First-principles data

Ag₂MgGaF₇ weberite by r2SCAN → minimum Ga–F interatomic distance 1.88 Å, minimum Mg–F interatomic distance 1.96 Å, minimum Ag–F interatomic distance 2.36 Å
Ba2SrCr2O8 [P1] by r2SCAN+U → minimum Cr–O interatomic distance 1.68 Å, minimum Sr–O interatomic distance 2.57 Å, minimum Ba–O interatomic distance 2.60 Å
Na2PtC2 [P-3m1] by r2SCAN → closest C–C contact distance 1.26 Å, minimum Pt–C interatomic distance 1.96 Å, minimum Na–C interatomic distance 2.65 Å
beta-osmium tetraphosphide by r2SCAN → closest P–P contact distance 2.16 Å, minimum Os–P interatomic distance 2.33 Å
Cd₄ZnTe₅ [R3m] by r2SCAN+rVV10 → minimum Zn–Te interatomic distance 2.64 Å, minimum Cd–Te interatomic distance 2.80 Å
KAgNpS₃ [Cmcm] by r2SCAN → minimum Ag–S interatomic distance 2.46 Å, minimum Np–S interatomic distance 2.74 Å, minimum K–S interatomic distance 3.22 Å
Ag₂ZnGeS₄ [Pmn2₁] by r2SCAN → minimum Ge–S interatomic distance 2.21 Å, minimum Zn–S interatomic distance 2.31 Å, minimum Ag–S interatomic distance 2.52 Å
EuCu2Sb2 [P4/nmm] by r2SCAN → minimum Cu–Sb interatomic distance 2.53 Å, minimum Eu–Cu interatomic distance 3.39 Å
BaMoF₇ [P2₁/m] by r2SCAN+U → minimum Mo–F interatomic distance 1.90 Å, minimum Ba–F interatomic distance 2.65 Å
yttrium oxyfluoride [Fddd] by r2SCAN → minimum Y–F interatomic distance 2.23 Å, minimum Y–O interatomic distance 2.26 Å
Magnéli phase Ti₉O₁₇ by r2SCAN+U → minimum Ti–O interatomic distance 1.81 Å
Ba5Nb2O10 [Cmc21] by r2SCAN → minimum Nb–O interatomic distance 1.88 Å, minimum Ba–O interatomic distance 2.48 Å
Gd₄Zr₃O₁₂ [P1] by r2SCAN → minimum Zr–O interatomic distance 2.06 Å, minimum Gd–O interatomic distance 2.24 Å
wurtzite AlAs [P63mc] by r2SCAN → minimum Al–As interatomic distance 2.46 Å
antifluorite Na2S [Fm-3m] by r2SCAN → minimum Na–S interatomic distance 2.82 Å
AgScZrS₄ [Imma] by r2SCAN → minimum Ag–S interatomic distance 2.49 Å, minimum Zr–S interatomic distance 2.56 Å, minimum Sc–S interatomic distance 2.58 Å
BaSrZr₂O₆ [Cmmm] by r2SCAN → minimum Zr–O interatomic distance 2.09 Å, minimum Sr–O interatomic distance 2.73 Å, minimum Ba–O interatomic distance 2.77 Å
mercury(II) molybdate [C2/c] by r2SCAN → minimum Mo–O interatomic distance 1.72 Å, minimum Hg–O interatomic distance 2.04 Å
Ba₃Bi₂O₈ [R3̄m] by r2SCAN → minimum Bi–O interatomic distance 1.98 Å, minimum Ba–O interatomic distance 2.50 Å
YInTe₃ [Ama2] by r2SCAN+rVV10 → minimum In–Te interatomic distance 2.75 Å, minimum Y–Te interatomic distance 3.04 Å
Li₈NbO₆ [P1̄] by r2SCAN → minimum Li–O interatomic distance 1.86 Å, minimum Nb–O interatomic distance 2.01 Å
Ag₂AlBO₄ [I4̄] by r2SCAN → minimum B–O interatomic distance 1.48 Å, minimum Al–O interatomic distance 1.76 Å, minimum Ag–O interatomic distance 2.38 Å
AlV₂O₄ [I4₁/amd] by r2SCAN+U → minimum Al–O interatomic distance 1.78 Å, minimum V–O interatomic distance 2.06 Å
RbAuBr2Cl2 [C2/c] by r2SCAN+rVV10 → minimum Au–Cl interatomic distance 2.30 Å, minimum Au–Br interatomic distance 2.46 Å, minimum Rb–Cl interatomic distance 3.41 Å
neodymium oxybromide [P4/nmm] by r2SCAN → minimum Nd–O interatomic distance 2.34 Å, minimum Nd–Br interatomic distance 3.26 Å
CaMnTeO6 [P312] by r2SCAN+U → minimum Mn–O interatomic distance 1.91 Å, minimum Te–O interatomic distance 1.93 Å, minimum Ca–O interatomic distance 2.38 Å
Be₂Sn₂As₃P [C2] by r2SCAN → minimum Be–P interatomic distance 2.19 Å, minimum Be–As interatomic distance 2.28 Å, minimum Sn–P interatomic distance 2.54 Å
Tb₂SnS₅ [Pbam] by r2SCAN → minimum Sn–S interatomic distance 2.56 Å, minimum Tb–S interatomic distance 2.74 Å
Ca₁₁(CN₂)₂N₆ [P4₂/mnm] by r2SCAN → minimum C–N interatomic distance 1.23 Å, minimum Ca–N interatomic distance 2.30 Å
1T-germanium diiodide by r2SCAN+rVV10 → minimum Ge–I interatomic distance 3.00 Å
BaB6 [Pm-3m] by r2SCAN → closest B–B contact distance 1.76 Å, minimum Ba–B interatomic distance 3.14 Å
CsCl-type HfRu by r2SCAN → minimum Hf–Ru interatomic distance 2.80 Å